(101̄0) SrSn₂Se₃ surface [P3̄m1], d_slab = 3.7 Å by DFT (PBEsol) → conduction band minimum below the vacuum level 4.10 eV
(010) IrIn₂BiO₈ surface [Cmmm], d_slab = 3.5 Å by optB88-vdW (remark: not the ground state) → conduction band minimum below the vacuum level 5.83 eV
(010) Bi₂S₂Se surface [Immm], d_slab = 5.5 Å by DFT-LDA → conduction band minimum below the vacuum level 4.37 eV
(010) Pb₇S₅Se₂ surface [P1̄], d_slab = 8.5 Å by SG4 → conduction band minimum below the vacuum level 3.70 eV
CaSn₂Br₆ [C2/m], 2D slab, 3 layers thick by HSE06 hybrid DFT → conduction band minimum below the vacuum level 3.80 eV
(112̄0) Sr₂NH surface [R3̄m], d_slab = 13.2 Å by HISS → conduction band minimum below the vacuum level 1.13 eV
(010) SrLaAgSe₃ surface [P2₁/m], d_slab = 8.5 Å by DFT (PBEsol) → conduction band minimum below the vacuum level 3.33 eV
ZrSeHI [R3m], 2D slab, 1 ML by HSE12s (remark: doubtful) → conduction band minimum below the vacuum level 2.48 eV
(112̄0) Y₂CS surface [P6₃/mmc], d_slab = 7.3 Å by r²SCAN+rVV10 → conduction band minimum below the vacuum level 2.21 eV
MgCd3S3Se [P3m1], (11-20) surface, 10.4 Å film by HSE06 hybrid DFT → conduction band minimum below the vacuum level 3.77 eV
(110) Ag₂O₃ surface [Fdd2], d_slab = 16.2 Å by r2SCAN meta-GGA → conduction band minimum below the vacuum level 6.14 eV
(001) Ca₂AsH surface [P4/nmm], d_slab = 8.1 Å by DFT-LDA → conduction band minimum below the vacuum level 1.77 eV
Cu2CdGeSTe3 [Cm], (010) surface, 4.2 Å film by HSE06 hybrid DFT → conduction band minimum below the vacuum level 3.81 eV
SnZnSSe, 2D slab by DFT (PBEsol) (remark: doubtful) → conduction band minimum below the vacuum level 3.91 eV
(001) PdAsS surface [P2₁3], d_slab = 11.8 Å by DFT (PBEsol) → conduction band minimum below the vacuum level 4.96 eV
Cs2LuAgF6 [Fm-3m], (110) surface, 6.4 Å film by r2SCAN meta-GGA → conduction band minimum below the vacuum level 2.91 eV
(010) SrCuBiSe₃ surface [P2₁/m], d_slab = 4.1 Å by HISS+SOC → conduction band minimum below the vacuum level 3.32 eV
(112̄0) InAl₃As₂Sb₂ surface [R3m], d_slab = 8.5 Å by r2SCAN meta-GGA → conduction band minimum below the vacuum level 4.00 eV
GaSF, Cd dopant on a Ga site (CdGa) in a sheet, 1/12 substitution by BLYP → conduction band minimum below the vacuum level 7.91 eV
SbTeCl [P3m1], sheet, 3 layers by PBEsol+D3(BJ) (remark: doubtful: the smearing may have much effect on the result) → conduction band minimum below the vacuum level 6.48 eV
(112̄0) InSnBr₃ surface [R3c], d_slab = 8.0 Å by HISS → conduction band minimum below the vacuum level 3.13 eV
Sr₂NiO₃Cl, (100) slab, around 8 angstroms thick, outermost nickel swapped out for vanadium by r2SCAN meta-GGA → conduction band minimum below the vacuum level 3.60 eV
(110) Cs₃IrH₆ surface [Fm3̄m], d_slab = 9.5 Å by HSE06 hybrid DFT → conduction band minimum below the vacuum level 1.47 eV
AcZnAsO [P4/nmm], (100) surface, 8.3 Å film by r2SCAN meta-GGA → conduction band minimum below the vacuum level 2.37 eV